Simulation summary

Formula & Symmetry & Case & Theory & Remark & Result & measured \\
\hline
type-II clathrate germanium & - & - & DFT (r2SCAN) & - & most intense Raman peak 78 cm⁻¹; percentage contribution of the strongest mode to the total integrated Raman intensity 26; Raman efficiency (strongest line) 750 ×10⁻⁹ per cm per sr; Raman efficiency summed over all modes 2800 ×10⁻⁹ per cm per sr; Tr(ε_∞)/3 11.57 & Ge (cubic, Fd-3m): electronic permittivity 16 \\
Ba3SrNb2O9 & P6_3/m & - & DFT (r2SCAN) & - & one-dimensional rms displacement of Ba atoms at 298 K 0.113 angstrom; one-dimensional rms displacement of Sr atoms at 298 K 0.084 angstrom; one-dimensional rms displacement of Nb atoms at 298 K 0.084 angstrom; one-dimensional rms displacement of O atoms at 298 K 0.130 angstrom & - \\
ordered InSb0.5P0.5 & I-42d & at 600 K & r2SCAN+rVV10 & - & phononic part of the thermal conductivity 5.8 W/m·K; lattice thermal conductivity without isotope scattering 5.8 W/m·K; κ_L at 100 nm grain size 2.6 W/m·K; phonon thermal diffusivity 4.2 mm²/s; heat capacity at constant volume (C_v) 1.37 MJ/(m³ K); anharmonic phonon linewidth as a percentage of phonon frequency (weighted by heat capacity) 1.8 & - \\
AuCdSb & F-43m & - & HSE06 + spin-orbit coupling & - & n_i at 300 K 1.9e+21 cm⁻³; n_i at 600 K 1.9e+21 cm⁻³; n_i at 900 K 2e+21 cm⁻³ & - \\
SrRhTeO6 & P312 & - & DFT (r2SCAN) & - & formation enthalpy -1.62 eV per atom & - \\
Ta2Ni3S8 & Pbam & at 300 K & DFT (r2SCAN) & - & median speed of heat-carrying phonons along the lowest-κ direction 1.7 km s⁻¹; median relaxation time of heat-carrying phonons along the lowest-κ direction 88 ps & - \\
BaRu2O6 & P-31m & - & DFT (r2SCAN) & - & one-dimensional rms displacement of Ba atoms at 298 K 0.100 angstrom; one-dimensional rms displacement of Ru atoms at 298 K 0.075 angstrom; one-dimensional rms displacement of O atoms at 298 K 0.099 angstrom & - \\
BaCu2Se2 & I4/mmm & electrons & r2SCAN + spin-orbit coupling & The undoped crystal's own electrons and holes change the coefficient by 10 μV/K or more up to 10¹⁸ per cm³ at 600 K and up to 10¹⁹ at 900 K, and the second set's often at heavier doping and lower temperature too. Those values hang on the gap, and on giving electrons and holes the same relaxation time. r2SCAN usually makes a gap too narrow. HSE06 gives these bands a gap of 1.16 eV & maximum power factor per unit relaxation time (PF/τ) at 300 K 6.0 ×10¹⁰ W/(m K² s); maximum power factor per unit relaxation time (PF/τ) at 600 K 14 ×10¹⁰ W/(m K² s); maximum power factor per unit relaxation time (PF/τ) at 900 K 23 ×10¹⁰ W/(m K² s) & - \\
Sr2PtTeO6 & C2/m & n-type carriers & r2SCAN + spin-orbit coupling & - & thermoelectric power at 900 K and a carrier density of 1e+18 cm⁻³ -796 μV K⁻¹; thermoelectric power at 900 K and a carrier density of 1e+19 cm⁻³ -597 μV K⁻¹; thermoelectric power at 900 K and a carrier density of 1e+20 cm⁻³ -399 μV K⁻¹; thermoelectric power at 900 K and a carrier density of 1e+21 cm⁻³ -202 μV K⁻¹ & - \\
orthorhombic barium disilicide & Pnma & - & r2SCAN + spin-orbit coupling & The undoped crystal's own electrons and holes change the coefficient by 10 μV/K or more up to 10¹⁸ per cm³ at 900 K, and the second set's often at heavier doping and lower temperature too. Those values hang on the gap, and on giving electrons and holes the same relaxation time. r2SCAN usually makes a gap too narrow. HSE06 gives these bands a gap of 1.28 eV & Seebeck coefficient at zero doping and 600 K with 1/τ(E) ∝ DOS(E) 208 μV K⁻¹; Seebeck coefficient at zero doping and 900 K with 1/τ(E) ∝ DOS(E) 105 μV K⁻¹ & - \\
TeSe3O & P1 & n-type carriers & r2SCAN + spin-orbit coupling & - & thermoelectric power at 900 K and a carrier density of 1e+18 cm⁻³ -741 μV K⁻¹; thermoelectric power at 900 K and a carrier density of 1e+19 cm⁻³ -548 μV K⁻¹; thermoelectric power at 900 K and a carrier density of 1e+20 cm⁻³ -349 μV K⁻¹; thermoelectric power at 900 K and a carrier density of 1e+21 cm⁻³ -148 μV K⁻¹ & - \\
ZnSnP14 & Pnma & - & hybrid DFT (HSE06) & - & σ/τ (undoped, 900 K) 0.00013 ×10¹⁸ per Ω m s & - \\
Ca6Te5 & C2/m & at 300 K & r2SCAN+rVV10 & - & lattice thermal conductivity along the a axis within a single 100 nm grain 2.9 W/m·K; lattice thermal conductivity along the b axis within a single 100 nm grain 2.4 W/m·K; lattice thermal conductivity κ_L of an individual 100 nm crystallite along the c axis 3.0 W/m·K & - \\
SrZnCl4 & I4_1/a & n-type carriers & r2SCAN + spin-orbit coupling & - & maximum power factor per unit relaxation time (PF/τ) at 300 K 14 ×10¹⁰ W/(m K² s); maximum power factor per unit relaxation time (PF/τ) at 600 K 34 ×10¹⁰ W/(m K² s); maximum power factor per unit relaxation time (PF/τ) at 900 K 45 ×10¹⁰ W/(m K² s) & - \\
Ag5(AsO4)F2 & Amm2 & - & r2SCAN + spin-orbit coupling & The undoped crystal's own electrons and holes change the coefficient by 10 μV/K or more up to 10²⁰ per cm³ at 300 K, up to 10²⁰ at 600 K and up to 10²¹ at 900 K, and the second set's often at heavier doping and lower temperature too. Those values, of which some even have their sign reversed, hang on the gap, and on giving electrons and holes the same relaxation time. r2SCAN usually makes a gap too narrow. HSE06 gives these bands a gap of 1.15 eV & n_i at 300 K 8.6e+18 cm⁻³; n_i at 600 K 3.7e+19 cm⁻³; n_i at 900 K 7.9e+19 cm⁻³ & - \\
Dy(OH)2Cl & P21/m & - & r2SCAN+rVV10 & - & specific heat at constant volume at 298 K 0.429 J/(g K) & - \\